{"compound": "Mn3Ni3Al2", "space_group": "R3m", "system": "compare: mixture", "method": "BEEF-vdW", "formation energy calculated with the BEEF-vdW functional [eV atom⁻¹]": -0.350, "Bayesian error estimate for the energy of formation (BEEF-vdW) [eV atom⁻¹]": 0.081, "ensemble uncertainty of the reaction energy for formation from the competing phases [meV atom⁻¹]": 3, "fraction of the ensemble in which it is lower in energy than the mixture of competing phases [%]": 0.00}